Simulation summary

r2SCAN meta-GGA gives monoclinic CuAg5 [C2/m, no. 12] an interband contribution to ε2 at 3 eV of 2.4 and an interband contribution to ε2 at 5 eV of 4.0. r2SCAN meta-GGA gives Ti3TaN [Pm-3m] an interband contribution to ε2 at 3 eV of 18 and an interband contribution to ε2 at 5 eV of 8.0.